- N_O near the a-Al2O3/a-InGaZn4O7 interface, layer: amorphous InGaZn4O7, distance from interface 1: 6.4 Å, bonded atoms: 1 Ga + 1 In + 2 Zn: TASK (remark: one site in one model; a metastable level in HSE06; the glass itself may hold the carrier; includes a wider rearrangement of the stack; the same calculation in HSE06 missed its lab check) defect level (+2/-1) above EV of a-InGaZn4O7 0.49 eV, defect level (+1/0) above EV of a-InGaZn4O7 0.71 eV
- H/Si(110) at a coverage of one H on every top-layer Si atom, etch step (*Si)(*SiH)Si(OH)2 + H2O(g) → (*Si)Si(OH)3 + *SiH2 (H2O breaking the Si-Si chain bond; once the site has reacted with 1 H2O), computational cell spanning 1.25 nm² in the surface plane: HSE06-D3(BJ)//r²SCAN+rVV10 with a CCSD(T) cluster correction (remark: r2SCAN+rVV10 missed its lab check on barriers) ΔE‡ relative to the adsorbed reactants 1.91 eV, barrier height relative to the separated reactants 1.49 eV, energy barrier for the reverse reaction 1.90 eV
- clean (0001) surface of β-Si3N4, C atom (in CH3; bonded to 3 H, and to Si of the surface) of reacted Pt(MeCp)Me3 (split into C9H15Pt (on N and Si) and H (on N)), θ = 0.67 nm⁻²: r²SCAN ΔSCF on r²SCAN+rVV10 geometries (remark: its lab check passed, but had no case like this; the surface is metastable, as it has a lower form; other products may be lower) C 1s binding energy (referenced to the vacuum level of the adsorbate-free surface, calibrated to one measured line) 289.98 eV
- interstitial H near the interface of SiO2 on GaN(1-100), 0.1 Å into the amorphous SiO2 from interface 1, bonded to 1 N at charge +1, bonded to 1 N at charge -1: TASK (remark: one site in one model; the H stays a proton, with its electrons on the stack's own atoms; the same calculation in HSE06 missed its lab check) ε(0/-1) − E_VBM, GaN 2.57 eV
- bare tetragonal SrTiO3(001), SrO-ended, ordered monolayer of the thiol C10H5F17S (R-SH → RS* + H*, R = 1H,1H,2H,2H-perfluorodecyl, H* on a surface anion), 1.65 × 10¹⁴ molecules/cm², 1 per cell: rev-vdW-DF2 (remark: this kind of calculation missed its lab check) monolayer thickness (top atom of the uncoated surface to top atom of the molecules, excluding H) 8.7 Å
- aqueous half-reaction [WO2F(OH)2(H2O)]⁻ + H⁺ + e⁻ ⇌ [WOF(OH)3]⁻ + H2O: ωB97M-V/C-PCM//B3LYP-D4 with no outer waters (remark: the same calculation in ωB97M-V/SMD missed its lab check) E° vs SHE -0.41 V
- cubic BN (F-43m), point defect Pd_i: r²SCAN with HSE06 band edges (remark: a lower state may be missing; an unsure finite-size correction) ZPL (e⁻ capture at q = +2) 3.00 eV, reorganization energy for electron capture by the q = +2 defect 0.75 eV, average vibrational quantum for electron capture by a centre of charge +2 92 meV, classical energy barrier to non-radiative electron capture by the defect in charge state +2 1.69 eV, FWHM at 300 K of the luminescence from electron capture by a centre of charge +2 0.64 eV
- α-cristobalite SiO2(101) at a hydroxyl coverage of 4.9 nm⁻² (one OH per silanol Si), reaction O-La(iPrCp)2* + H2O + H2O → O-La(iPrCp)(OH)* + iPrCpH + H2O (co-reactant's ligand exchange; following O-H* + La(iPrCp)3 → O-La(iPrCp)2* + iPrCpH; the grafted La is bonded to two O and two OH of the surface), calculated in a cell of 1.63 square nanometers: transition-state theory on r²SCAN+rVV10 (remark: this method missed its lab check on barriers; a higher saddle may lie on the way; the products lie above the transition state) log10 k for the surface reaction of the adsorbed reactant (k in s⁻¹, 100 °C) -4.2, log10 k for the surface reaction of the adsorbed reactant (k in s⁻¹, 200 °C) -0.5, log10 k for the surface reaction of the adsorbed reactant (k in s⁻¹, 300 °C) 1.9, log10 k for the surface reaction of the adsorbed reactant (k in s⁻¹, 400 °C) 3.6
- ZrO2(-111) (monoclinic, clean surface), O atom (bonded to C, and to Zr of the surface; O-C 1.29 Å, O-surface Zr 2.16 Å) of intact adsorbed CoCp(CO)2, θ = 0.75 nm⁻²: r²SCAN+rVV10 z coordinate relative to the highest non-hydrogen atom of the slab without adsorbate 1.2 Å
- diffusion of the interstitial F along the Σ7 (321)[-111] symmetric tilt grain boundary in CsCl-type RuAl: RPBE (remark: not checked against measurements; some host atoms leave their sites in the lowest form) segregation energy of the defect from the RuAl lattice interior (negative = trapped at the boundary) -2.08 eV
- the aqueous cleavage of the Si-N bond of SiF3-N(CH3)2 (a cluster model of SiCN) by HF with H3O⁺, 3 further explicit waters, etchant at 1 mol/L, its parts already together, associative path: r²SCAN-D4/SMD//B3LYP-D4 (remark: this method missed its lab check; ωB97M-V's Si-N barriers are far below those from measured etch rates) largest free energy barrier at 25 °C measured from the reactants or any preceding minimum 70.8 kJ/mol, log10 of the pseudo-first-order Eyring rate constant per bond in s⁻¹ at 25 °C and 1 mol/L preassociated etchant 0.4
- onefold-coordinated O atom bonded to a single Si near the interface of amorphous SiO2 on monolayer MoS2, z = 0.7 Å into amorphous SiO2, with z = 0 at interface 2: HSE06+D3(BJ) (remark: one site in one model; includes a wider rearrangement of the stack; the defect moves or rebonds away from this site; this method missed its lab check) defect level (+1/-1) above the valence band edge of monolayer MoS2 0.91 eV
- surface reaction CH3CO_ads → CH3_ads + CO_ads on Rh(111) with an O precoverage of 11.9 × 10¹⁴ atoms/cm², 1.01 nm² of surface per periodic cell: harmonic transition-state theory on optB88-vdW//rev-vdW-DF2 (remark: the same calculation in rev-vdW-DF2 missed its lab check on clean surfaces' barriers) log10 of the rate constant of the forward reaction in s⁻¹ at 200 °C -1.0, log10 of the rate constant of the forward reaction in s⁻¹ at 300 °C 1.4, log10 of the rate constant of the forward reaction in s⁻¹ at 400 °C 3.1, log₁₀(k_−1/s⁻¹), reverse step, per site with θ = 1 for each reacting adsorbate, T = 300 °C -2.6
- zinc-blende GaP, point defect Os_Ga, spin-polarized, total moment 0 μB at charge state +1 and 1 μB at charge state 0: HISS (remark: such values missed their lab check) vertical optical emission energy, conduction band to defect, charge +1 before capture 1.24 eV, vertical electron photoionization energy of the defect in charge state 0 1.67 eV, Eem for hole capture at q = 0 (vertical, if radiative) 0.87 eV, vertical absorption energy for exciting a valence band electron to the defect at charge +1 1.30 eV
- hydroxylated α-Al2O3(0001) surface with 15.3 bridging OH groups per nm², band of the antisymmetric Mo-F stretch of F bonded to Mo (one mode per cell) at the reacting site after the step O-H* + O-MoF5* → (O)2MoF4* + HF (earlier: MoF6 binds at O-H and loses F as HF), cell covering 1.4 square nanometres: DFT (PBEsol) (remark: not checked against measurements; the product may have lower forms; less sure, as it couples to atoms that were held) out-of-plane IR intensity per cell 0.0 km/mol
- hydroxylated monoclinic HfO2(-111), with 2.3 terminal OH and 2.3 bridging OH per nm², Si atom (bonded to 2 C and Cl, and to O of the surface) of intact adsorbed SiMe2Cl2, coverage 0.76 per nm²: PBEsol ΔSCF on r²SCAN+rVV10 geometries (remark: not checked against measurements; partly dissociated, with a bond stretched by over 18%; at best metastable, as a reacted form is lower) core-level Si 2p3/2 binding-energy shift (relative to Si bonded to 2 C and 2 Cl in gaseous SiMe2Cl2) -0.94 eV
- amorphous In-Ga-Zn oxide (In:Ga:Zn = 1:1:4), O atom (neighbours Zn at 1.93 Å (which has 4 O), Zn at 1.98 Å (4 O), Zn at 1.99 Å (4 O), In at 2.39 Å (5 O); 2.51 Å from the defect) at interstitial H (charge -1; as H on metal; nearest metals In at 1.8 Å, In at 2.1 Å, Zn at 2.2 Å, Zn at 2.4 Å and Zn at 3.2 Å): r2SCAN meta-GGA (remark: such values missed their lab check; a learned potential made the glass; usually not the lowest form at this charge) ¹⁷O quadrupole coupling constant (C_Q) -1.88 MHz, quadrupole asymmetry parameter η 0.32
- 3C-SiC, vanadium on the silicon site, energetically preferred configuration in each charge state: HSE06 hybrid DFT (remark: not checked against measurements) relaxation volume in charge state -1 with the Fermi level at the valence band maximum 6.3 Å^3, relaxation volume in charge state -1 with the Fermi level at the conduction band minimum 6.7 Å^3, sensitivity of the defect formation energy to biaxial tensile strain in the (001) plane, charge state -1, electron chemical potential at the VBM -121 meV/%, strain coefficient of the formation energy for uniaxial stress along [110], tension positive, charge state q = -1, EF = VBM -64 meV/%
- (-111) surface of HfF4, reaction Hf(OCH3)* + F* + Si(CH3)3(OCH3)(g) → Hf(OCH3)2* + SiF(CH3)3(g) at a top Hf atom (originally bonded to 6 F), simulation cell with a 1.78 nm² cross-section parallel to the surface: RPBE//r²SCAN+rVV10 (remark: not checked against measurements; a state may be metastable) ligand uptake energy (negative = exothermic) 0.02 eV
- Sn-doped Sr5Ti4O13 (Ruddlesden-Popper phase, 2 Ti replaced per 2 formula units), lowest arrangement found, stress-free, space group Cc, the ideal Ruddlesden-Popper cell's axes a ≤ b, single domain at 0 K and fixed strain: DFT (PBEsol) (remark: the same calculation in r2SCAN+rVV10 missed its lab check; functionals disagree over twofold along one direction; functionals disagree on whether it's polar; the cell is polar, so this may be a frozen ferroelectric's response) ⟨εs⟩ 104, static relative permittivity along the a axis 142, static permittivity in the b direction 142, static relative permittivity along the c axis 28.3
- protolysis reaction WBr5(g) + HN(CH3)2(g) → W(N(CH3)2)Br4(g) + HBr(g): ωB97M-V//ωB97X-D3(BJ) (remark: this method missed its lab check on activation energies; strong spin-orbit coupling is left out) enthalpic barrier at 298 K from infinitely separated reactants along the doublet reaction path 19.2 kJ/mol
- adsorbate-free Ir(111), Br atom (bonded to Si, and to Ir of the surface; one of 3 alike) of intact adsorbed SiBr4, θ = 0.98 nm⁻²: r²SCAN+rVV10 (remark: at best metastable, as a reacted form is lower) d_Br-Si 2.52 Å, Br–Ir(surf) bond length 2.52 Å, z coordinate relative to the highest non-hydrogen atom of the slab without adsorbate 2.6 Å
- wurtzite ZnS alloyed with Mg at 4.17% of the cation sites, σ = 0, Zn46Mg2S48 SQS (one configuration), homogeneous P reversal, wurtzite → h-BN-like → inverted wurtzite: r2SCAN meta-GGA switched charge density along c divided by two (Ps) 63.2 μC/cm2
- wurtzite-phase AlN(0001) film with top and bottom WSi2(110) electrodes shorted together, 8 cation planes thick, tetragonal WSi2 strained to fit the film, abrupt single-domain model, polarized from bottom to top, with one N moved from the film's outermost layer into the electrode at the bottom interface, one per 75 Å², neutral cell: LDA on r²SCAN+rVV10 geometries (remark: not checked against measurements; an electrode reconstructed) film-to-electrode N transfer energy ΔE 2.90 eV
- Al substituting for Si at the coincidence interface of C54 TiSi2(001) with N-terminated wurtzite AlN(000-1), Si-site substitutional, d = 2.9 Å from the interface plane, solute density 1 per 0.79 nm², commensurate at 4:9 surface cells, rotated through 0.1°, AlN lattice strained by 2.5% and 1.9%, axes labelled so a < b < c: r2SCAN meta-GGA (remark: not checked against measurements; an idealized interface, with no sites tried inside the AlN) solute binding energy relative to a substitutional site in bulk TiSi2, negative if bound -0.88 eV
- H-saturated diamond(110), neutral Al atom on C's site, cell cross-section 1.07 nm² parallel to the surface: HSE06-D3(BJ)//r²SCAN+rVV10 (remark: r2SCAN+rVV10 missed its lab check; includes a rearrangement of the surface) E_seg from atomic layer 5 to atomic layer 2 (negative if favourable) -1.49 eV
- hydroxylated bixbyite In2O3(111), with 3.4 bridging OH per nm², O atom (in C9H21O3Ti; bonded to C and Ti) of the adsorbed product of the step O-H* + Ti(OiPr)4 → O-Ti(OiPr)3* + iPrOH, coverage 0.56 per nm²: PBEsol ΔSCF on r²SCAN+rVV10 geometries (remark: its lab check passed, but had no case like this; the product may have lower forms) O 1s binding energy (referenced to the vacuum level of the adsorbate-free surface, calibrated to one measured line) 536.19 eV, O 1s core-level shift with respect to the substrate line 2.13 eV
- MgZnO2 (Pmc21) with Nb on 6.25% of the Mg sites (1.3×10²¹ cm⁻³), ordered alloy, periodic array of neutral dopants, at the undoped r2SCAN lattice, no spin-orbit coupling: LAK on r²SCAN geometries (remark: the same calculation in HSE06 missed its lab check) optical effective mass along a of the undoped host in the rigid-band approximation at the same electron concentration 0.496 m₀, rigid-band optical effective mass of the undoped host along the b axis at the same electron density 0.514 m₀, rigid-band optical mass m*_opt along c of the undoped crystal at matched electron density 0.505 m₀
- reaction SiH3N(CH3)2* → SiH2N(CH3)2* + H* on Si-terminated CoSi2(111) precovered with 2.7 Me-amd per nm², 1.49 nm² cell, Me-amd: N,N'-dimethylacetamidinate: RPBE//rev-vdW-DF2 (remark: the layer has a lower arrangement that the search missed; the clean surface was searched harder than the layer; it binds differently on the clean surface; the clean surface's cell may differ in width; the clean surface's value is doubtful) ΔEa,app (covered − clean), with gas-phase reference states 1.17 eV
- the reactant complex of the gas-phase protolysis Ga(CH3O)2F + CH3OH → Ga(CH3O)3 + HF, singlet: ωB97X-D3(BJ) hydrogen–fluorine distance for the bond that the reaction forms 2.35 Å, Mayer bond order for the hydrogen–fluorine bond established in the course of the reaction 0.00
- cubic ZrC (Fm-3m), manganese diffusing interstitially: r2SCAN meta-GGA QB(Mn, TS) from Bader charge analysis 0.41 e, transition-state manganese magnetic moment 2.25 Bohr magnetons, relaxation volume at the saddle point 18.7 Å^3, shortest Mn–C separation in the transition-state geometry 1.86 Å, shortest Mn–Zr separation in the transition-state geometry 2.18 Å
- neutral complex [Zr(C4H4O5)(OH)2(H2O)2] in water, distorted pentagonal bipyramidal, singlet, ligand bound by 1 alcohol OH and 2 carboxyl O, protonated at coordinated alcohol O; ligand, in any protonation state: L-malate: ωB97M-V/SMD//B3LYP-D4 with no outer waters HOMO eigenvalue -10.277 eV, LUMO energy level (E_LUMO, potentially a diffuse state) 0.590 eV, Gibbs energy of solvation in a continuum solvent -251.5 kJ/mol, net dipole moment 17.91 D